Computed values

Compound  Symmetry  Theory  Atomic volume [Å3/atom]
O6 Si1 Sn1 Zn2  No. 146  PBEsol  10.2